DFT results

formula  symmetry  theory  second-order elastic constant C33 [GPa]  second-order elastic constant C44 [GPa]  directionally averaged bare plasma frequency [eV]  in-plane Drude plasma frequency [eV]  Drude plasma frequency for light polarized along c [eV]  mean ρ0 × λ over crystal directions [10⁻¹⁶ Ω m²]
tetragonal Sr₂CuZnN  P4/mmm, tetragonal  DFT-PBEsol  162.9  26.86  4.272  3.651  5.299  12.84